Simulation summary

Hf3Fe8Sn [#160] was studied in HSE06, where its calculated band gap equals 0.0 eV. Within HSE06, Ca2Al2SiO7 [#4] is found to have a calculated band gap of 6.1 eV. In the lab, Ca2Al2SiO7 (tetragonal, P-421m) shows an optical gap of 5.74 eV (powder, host absorption edge, undoped, diffuse reflectance). Within HSE06, C22H36MnN6O12 [#2] is found to have a calculated band gap of 3.4 eV. NbIn2 [#123] was studied in r2SCAN, where its calculated band gap equals 0.0 eV.